When the 5-cation-layer free-standing R3 HfO2(111) slab (indexed on a 5.1 × 5.1 × 5.1 Å cell, with 1 × (OH⁻ added on the positive face and H⁺ added on the negative face) per 44 Å² cell, faces named by its polarization as cut) is calculated with r²SCAN+rVV10 (remark: not checked against measurements; the film left that phase as it relaxed, and what it became depends on the search), the out-of-plane distance between metal-ion layers 1 and 2, numbered from the positively poled face is 2.968 angstrom, the out-of-plane distance between metal-ion layers 2 and 3, numbered from the positively poled face is 2.955 angstrom, the out-of-plane distance between metal-ion layers 3 and 4, numbered from the positively poled face is 2.965 angstrom and the out-of-plane distance between metal-ion layers 4 and 5, numbered from the positively poled face is 2.952 angstrom.